Simulation summary

| formula | symmetry | case | functional | result |
|---|---|---|---|---|
| W3Cu2Al4 | C2/m | cell parameters taken from Ti3Cu2Al4 | GAM | density of states within about 0.2 eV of the Fermi energy 0.787 states/eV per atom |
| TiFeNiAl | F-43m | - | DFT-r2SCAN | density of states within about 0.2 eV of the Fermi energy 0.352 states/eV per atom; average vF 3.791 10⁵ m/s; spin polarisation of the electronic states near the Fermi level 90.12 % |
| Co4PdNi | P-6m2 | - | HSEsol | density of states within about 0.2 eV of the Fermi energy 0.288 states/eV per atom; spin polarisation of the electronic states near the Fermi level -19.88 %; largest local spin magnetic moment μ_spin 2.206 Bohr magnetons |
| Ti2NiAl3 | R-3m | cell parameters taken from Hf2NiAl3 | DFT-PBEsol | density of states within about 0.2 eV of the Fermi energy 1.125 states/eV per atom; spin polarisation of the electronic states near the Fermi level 0.48 %; Hill-averaged shear modulus GH 77.31 GPa; Young's modulus E in the Hill approximation 181.3 GPa; second-order elastic constant C11 198.9 GPa; second-order elastic constant C12 35.75 GPa |
| AgSnGe2Te4 | P2/m | uniaxial [010] strain of -0.75% | DFT-PBEsol | density of states within about 0.2 eV of the Fermi energy 0.422 states/eV per atom; strain-induced change in total energy 0.287 meV per atom; stress along the uniaxial loading direction (positive for tension) -0.444 GPa |
| tetragonal chromium monoboride | - | - | DFT-r2SCAN | density of states within about 0.2 eV of the Fermi energy 0.497 states/eV per atom |
| LaPd3Ge | Imma | - | rev-vdW-DF2 | density of states within about 0.2 eV of the Fermi energy 0.553 states/eV per atom |
| Au3Ge | Pm-3m | - | DFT-HSE06 | density of states within about 0.2 eV of the Fermi energy 0.254 states/eV per atom; average vF 11.11 10⁵ m/s |
| ZrCu2Pb | P6_3/mmc | cell parameters taken from ZrCu2Sn | DFT (LDA) | density of states within about 0.2 eV of the Fermi energy 0.276 states/eV per atom |
| Hf2VS2Se4 | Cm | - | vdW-DF2 | density of states within about 0.2 eV of the Fermi energy 0.484 states/eV per atom; spin polarisation of the electronic states near the Fermi level 79.73 %; largest local spin magnetic moment μ_spin 1.189 Bohr magnetons |
| MgLaNi2Ga2 | P-3m1 | - | vdW-DF3-opt2 | density of states within about 0.2 eV of the Fermi energy 0.630 states/eV per atom |
| simple hexagonal silicon | P6/mmm | - | LDA (VWN) | density of states within about 0.2 eV of the Fermi energy 0.375 states/eV per atom; average vF 14.30 10⁵ m/s |